Calculated properties

r²SCAN+rVV10 predicts that orthorhombic C3H9NO3S (space group P212121, orthorhombic) has an abs(CQ) for S of 1.90 MHz and a highest S NQR frequency of 1.02 MHz. DFT-r2SCAN predicts that hexagonal CaIr2 (space group P63/mmc, hexagonal) has an Im ε_inter at ħω = 0.5 eV of 33, an Im ε_inter at ħω = 0.75 eV of 34, an Im ε_inter at ħω = 1 eV of 41, an Im ε_inter at ħω = 1.25 eV of 45, an Im ε_inter at ħω = 1.5 eV of 39 and an Im ε_inter at ħω = 2 eV of 27.